[PBEsol+DMFT] Pb2NbN3 (C2/c): largest long-lived d-shell local moment in the paramagnetic state = 0.017 μB, maximum short-time (τ = 0) d-shell moment = 1.531 μB
[PBEsol+DMFT] tetragonal Nb2CoIrNi8 (P-4m2, no. 115), -1.6% uniaxial strain along [100]: largest long-lived d-shell local moment in the paramagnetic state = 1.288 μB, maximum short-time (τ = 0) d-shell moment = 1.742 μB, effective mass enhancement = 2.553
[PBEsol+DMFT] rhombohedral CoFe (R-3m, no. 166): largest long-lived d-shell local moment in the paramagnetic state = 1.397 μB, maximum short-time (τ = 0) d-shell moment = 2.217 μB, effective mass enhancement = 2.550
[PBEsol+DMFT] tetragonal FeTi2Ga2 (P4/mbm, no. 127), +3% biaxial strain in the (001) plane: largest long-lived d-shell local moment in the paramagnetic state = 1.002 μB, maximum short-time (τ = 0) d-shell moment = 2.068 μB, effective mass enhancement = 2.247
[PBEsol+DMFT] Sn2MoSe2Te4 (P3m1): largest long-lived d-shell local moment in the paramagnetic state = 0.000 μB, maximum short-time (τ = 0) d-shell moment = 1.761 μB, effective mass enhancement = 1.002
[PBEsol+DMFT] orthorhombic MnFe3Co2Ni2 (Amm2, no. 38), at 15 GPa: largest long-lived d-shell local moment in the paramagnetic state = 1.372 μB, maximum short-time (τ = 0) d-shell moment = 2.298 μB, effective mass enhancement = 2.521
[PBEsol+DMFT] cubic Ba2ReNiO6 (Fm-3m, no. 225): largest long-lived d-shell local moment in the paramagnetic state = 1.883 μB, maximum short-time (τ = 0) d-shell moment = 1.925 μB
[PBEsol+DMFT] monoclinic Sr3MoSe6 (C2/m, no. 12): largest long-lived d-shell local moment in the paramagnetic state = 1.517 μB, maximum short-time (τ = 0) d-shell moment = 2.227 μB
[PBEsol+DMFT] half-Heusler TiPtGe (F-43m), +2.4% shear strain between [001] and [110]: largest long-lived d-shell local moment in the paramagnetic state = 0.000 μB, maximum short-time (τ = 0) d-shell moment = 1.573 μB
[PBEsol+DMFT] K3MoSe4 (I-43m): largest long-lived d-shell local moment in the paramagnetic state = 0.829 μB, maximum short-time (τ = 0) d-shell moment = 1.891 μB, effective mass enhancement = 1.569
[PBEsol+DMFT] orthorhombic Fe5Cd (Cmmm, no. 65), on the lattice of Fe5Zn: largest long-lived d-shell local moment in the paramagnetic state = 1.949 μB, maximum short-time (τ = 0) d-shell moment = 2.385 μB
[PBEsol+DMFT] orthorhombic MnNi2 (Cmcm, no. 63) (remark: not the ground state): largest long-lived d-shell local moment in the paramagnetic state = 2.758 μB, maximum short-time (τ = 0) d-shell moment = 3.144 μB
[PBEsol+DMFT] MnPtS2 (R-3m): largest long-lived d-shell local moment in the paramagnetic state = 1.737 μB, maximum short-time (τ = 0) d-shell moment = 2.372 μB
[PBEsol+DMFT] Hf2Ir2Co2InGa (I-4): largest long-lived d-shell local moment in the paramagnetic state = 0.665 μB, maximum short-time (τ = 0) d-shell moment = 1.502 μB, effective mass enhancement = 2.030
[PBEsol+DMFT] monoclinic HfZr2VN4 (Cm, no. 8), +0.75% uniaxial strain along [100]: largest long-lived d-shell local moment in the paramagnetic state = 1.995 μB, maximum short-time (τ = 0) d-shell moment = 2.457 μB
[PBEsol+DMFT] CsTiSe2 (C2/c), -3% biaxial strain in the (100) plane, other dimensions held: largest long-lived d-shell local moment in the paramagnetic state = 0.666 μB, maximum short-time (τ = 0) d-shell moment = 1.564 μB, effective mass enhancement = 2.106
[PBEsol+DMFT] tetragonal Zr2TiCu3 (P4/mmm, no. 123): largest long-lived d-shell local moment in the paramagnetic state = 0.454 μB, maximum short-time (τ = 0) d-shell moment = 1.711 μB, effective mass enhancement = 1.143
[PBEsol+DMFT] orthorhombic Ca2LaPt2PdPb3 (Amm2, no. 38): largest long-lived d-shell local moment in the paramagnetic state = 0.018 μB, maximum short-time (τ = 0) d-shell moment = 0.689 μB, effective mass enhancement = 1.002
[PBEsol+DMFT] cubic FeCoAl4O8 (F-43m, no. 216), on the lattice of CdCoAl4O8: largest long-lived d-shell local moment in the paramagnetic state = 3.857 μB, maximum short-time (τ = 0) d-shell moment = 3.875 μB
[PBEsol+DMFT] tetragonal CsTl2NbSe4 (I-42m, no. 121): largest long-lived d-shell local moment in the paramagnetic state = 0.000 μB, maximum short-time (τ = 0) d-shell moment = 1.672 μB
[PBEsol+DMFT] orthorhombic TcPt3O6 (Cmmm, no. 65): largest long-lived d-shell local moment in the paramagnetic state = 0.027 μB, maximum short-time (τ = 0) d-shell moment = 1.127 μB, effective mass enhancement = 1.016
[PBEsol+DMFT] tetragonal TaRu (P4/mmm, no. 123), -0.75% uniaxial strain along [001]: largest long-lived d-shell local moment in the paramagnetic state = 0.120 μB, maximum short-time (τ = 0) d-shell moment = 1.502 μB, effective mass enhancement = 1.081
[PBEsol+DMFT] trigonal Ti6C (P-31m, no. 162): largest long-lived d-shell local moment in the paramagnetic state = 0.105 μB, maximum short-time (τ = 0) d-shell moment = 1.632 μB, effective mass enhancement = 1.177
[PBEsol+DMFT] CuFe2Se4 (C2/m): largest long-lived d-shell local moment in the paramagnetic state = 1.908 μB, maximum short-time (τ = 0) d-shell moment = 2.428 μB, effective mass enhancement = 3.410
[PBEsol+DMFT] MoWPt4 (C2/m), -1.6% biaxial strain in the (100) plane: largest long-lived d-shell local moment in the paramagnetic state = 0.141 μB, maximum short-time (τ = 0) d-shell moment = 1.772 μB, effective mass enhancement = 1.042
[PBEsol+DMFT] tetragonal La2Rh4NiAs3 (P-4m2, no. 115): largest long-lived d-shell local moment in the paramagnetic state = 0.301 μB, maximum short-time (τ = 0) d-shell moment = 1.214 μB, effective mass enhancement = 1.375
[PBEsol+DMFT] trigonal Rh3NiGa2 (P-3m1, no. 164): largest long-lived d-shell local moment in the paramagnetic state = 0.576 μB, maximum short-time (τ = 0) d-shell moment = 1.190 μB, effective mass enhancement = 1.828
[PBEsol+DMFT] tetragonal CaNiSn (P4/nmm, no. 129): largest long-lived d-shell local moment in the paramagnetic state = 0.092 μB, maximum short-time (τ = 0) d-shell moment = 0.944 μB, effective mass enhancement = 1.206
[PBEsol+DMFT] trigonal BaSrRh2O6 (P3m1, no. 156), +2.4% biaxial strain in the (0001) plane: largest long-lived d-shell local moment in the paramagnetic state = 0.311 μB, maximum short-time (τ = 0) d-shell moment = 1.384 μB, effective mass enhancement = 1.220
[PBEsol+DMFT] cubic trimanganese silicide (Pm-3n, no. 223): largest long-lived d-shell local moment in the paramagnetic state = 1.081 μB, maximum short-time (τ = 0) d-shell moment = 2.239 μB, effective mass enhancement = 2.347
[PBEsol+DMFT] rhombohedral Ta2W3Nb2 (R-3m, no. 166): largest long-lived d-shell local moment in the paramagnetic state = 0.086 μB, maximum short-time (τ = 0) d-shell moment = 1.713 μB, effective mass enhancement = 1.027
[PBEsol+DMFT] rhombohedral KRuO3 (R-3, no. 148), +1.5% biaxial strain in the (0001) plane: largest long-lived d-shell local moment in the paramagnetic state = 0.286 μB, maximum short-time (τ = 0) d-shell moment = 1.668 μB, effective mass enhancement = 1.286